When a Na interstitial defect in silicon carbodiimide nitride (Si2CN4) (Aea2) is calculated with HSE06 hybrid DFT, the d_min(Na–N), q = +1 is 2.42 Å.
We ran DD-RSH-CAM on a Na-for-Al substitution in ordered Ga0.125Al0.875N (Cm) (chemically ordered alloy, 2a site, 4 N neighbors, mean bond length 1.90 Å) (remark: this charge state isn't settled) and found that its d_min(Na–N), q = +1 is 2.21 Å, its Δr(Na) from the lattice site, q = +1 is 0.12 Å, its d_min(Na–N), q = -1 is 2.17 Å, its Δr(Na) from the lattice site, q = -1 is 0.03 Å, its d_min(Na–N), q = -2 is 2.17 Å and its Δr(Na) from the lattice site, q = -2 is 0.01 Å.